The band of the symmetric N-H stretch of hydrogen-bonded NH2 bonded to Si (one mode per cell) at the reacting site after the step N-H* + Hf(NEtMe)4 → N-Hf(NEtMe)3* + HNEtMe on α-cristobalite SiO2(101) at a coverage of 4.9 NH2 nm⁻² (cell covering 1.6 square nanometres) was studied in PBEsol (remark: one of several forms of this termination; the product may have lower forms), where its average length of the bonds undergoing the stretching vibration equals 1.029 Å.

Within PBEsol, the band of the Si-H stretch of SiH bonded to Ge and two Si (one mode per cell) at the reacting site before the step SiH2Cl* → SiH* + HCl(g) (at two bonded surface atoms (Ge-SiH2Cl and Ge-H)) on otherwise H-covered Si(110) (1.3 nm² cell) is found to have an average length of the bonds undergoing the stretching vibration of 1.506 Å.

The band of the Hf-Cl stretch of Cl bonded to Hf (mixed with the skeletal bend at Hf bonded to three Cl and three O; skeletal bend at Hf bonded to Cl and six O; one mode per cell) at the reacting site after the step O-H* + HfCl4 → O-HfCl3* + HCl on hydroxylated monoclinic HfO2(-111), with 2.3 terminal OH and 2.3 bridging OH per nm² (1.3 nm² cell) was studied in rev-vdW-DF2 (remark: the product may have lower forms), where its average length of the bonds undergoing the stretching vibration equals 2.356 Å.

Within PBEsol, the band of the Al-N stretch of NH2 bonded to Al and Hf (one mode per cell) at the reacting site after the step N-H* + HfCl4 → N-HfCl3* + HCl on saturated AlN(10-10) with one Al–NH2 bond per topmost Al and one N–H bond per topmost N (cell covering 0.9 square nanometres) (remark: the product may have lower forms) is found to have an average length of the bonds undergoing the stretching vibration of 1.915 Å.